Q: What does r2SCAN+rVV10 give for one Xe atom in amorphous GeS2 (at one cell's lowest site, centred 3.71 Å from the nearest atom of the undisturbed glass, closest contact Xe to S 3.74 Å, at rest) (remark: a learned potential made the glass)?
A: The Bader charge of Xe is 0.02 e, the largest displacement of an atom of the glass is 0.08 Å and the strain energy of the glass is 0.00 eV.